Computed values

C49-titanium disilicide, (111) facet | DFT (r2SCAN) | surface energy per unit area: 1.68 J m⁻²